Calculated properties

ZrSiC<sub>2</sub> (#6) was studied in r²SCAN (remark: doubtful: it includes the strain energy of another functional's geometry), where its formation energy equals -0.35 eV/atom.